tetragonal Au4Ba2GaIn2 (No. 139)
functional: DFT (r2SCAN)
states at the Fermi level per eV per atom of its element (Ba 5d): 0.56
states at the Fermi level per eV per atom of its element (Au 5d): 0.052
states at the Fermi level per eV per atom of its element (In 5s): 0.063
states at the Fermi level per eV per atom of its element (In 5p): 0.67
states at the Fermi level per eV per atom of its element (Ga 4s): 0.071
states at the Fermi level per eV per atom of its element (Ga 4p): 0.30

CdAsSe2Cl (C2/m)
functional: r²SCAN+rVV10
mean Bader basin volume (Cd): 17.1 Å³
mean Bader basin volume (As): 20.4 Å³
mean Bader basin volume (Se): 27.7 Å³
mean Bader basin volume (Cl): 31.9 Å³